InAuCuBi (11-20) surface in No. 156, 6.5 Å slab
functional: HSE06
D(E) averaged from about 0.2 eV below to about 0.2 eV above EF: 0.439 states/eV per atom

CoAuSn6 (11-20) surface in No. 148, 12.6 Å slab
functional: r²SCAN
D(E) averaged from about 0.2 eV below to about 0.2 eV above EF: 0.490 states/eV per atom